{"formula": "MgCoNi", "sg": "Amm2", "xc": "r2SCAN", "resistivity times mean free path along worst axis [×10⁻¹⁶ Ω m²]": 13.8, "spin polarisation of current [%]": 58}
{"formula": "RaPb2O2Te", "sg": "P21/m", "xc": "r²SCAN+rVV10", "electron density of states mass [m_e]": 0.93, "effective density of conduction states at 300 K [per cm³]": 2.2e+19, "distance to the next conduction band [eV]": 0.25, "hole mass [m_e]": 0.90, "hole density of states mass [m_e]": 2.2, "effective density of valence states at 300 K [per cm³]": 8.2e+19}